Calculated properties

Sc3In2Al3N8 [Cm]; PBE (remark: doubtful); mean electron effective mass 1.49 electron masses
MgZnO2 [Cm], +1% biaxial strain in the (100) plane; r2SCAN; mean electron effective mass 0.30 electron masses
Al2GaInSb4 [P1], P1 ordering, 54% unlike pairs; PBEsol; mean electron effective mass 0.04 electron masses
ZnCdSSe [Cm], +3% (010) biaxial strain, out-of-plane dimension fixed; PBE; mean electron effective mass 0.09 electron masses
Ga2Al2SbAs3 [P-4m2]; PBEsol; mean electron effective mass 0.06 electron masses
GeSi3O8 [Immm], +1.5% shear strain between [010] and [001]; PBE; mean electron effective mass 0.39 electron masses
InScN2 [Pmmm]; PBEsol; mean electron effective mass 0.32 electron masses
Cd2Sn2S3Se [Cm]; GLLB-SC (remark: doubtful); mean electron effective mass 0.23 electron masses